DFT results

* Pd<sub>3</sub>PtSi<sub>2</sub> [I-42d, #122]: DFT (PBEsol) atomic volume 15.1 Å³/atom
* MnZn<sub>3</sub>Te<sub>4</sub> [P-42m, #111]: PET-OMat-S+D3(BJ) (machine-learned potential) bulk modulus 50 GPa